Calculated properties

Formula, Space group, Method, Atomic volume [A^3/atom]
Ti2WVO8, Cm, PBEsol, 12.1